Sc6BiSb3As2 (C2/m, monoclinic) | HSE06 | theoretical E_gap: 0.0 eV
TlNpPuO6 (C2/m, monoclinic) | r2SCAN+U | 5f orbital population per Np atom (occupied states): 3.6 | barycentre of the filled part of the Np 5f band referenced to the valence band edge Ev: -1.73 eV | 6d orbital population per Pu atom (occupied states): 1.5 | barycentre of the filled part of the Pu 6d band referenced to the valence band edge Ev: -3.43 eV | 5f orbital population per Pu atom (occupied states): 4.6 | barycentre of the filled part of the Pu 5f band referenced to the valence band edge Ev: -1.70 eV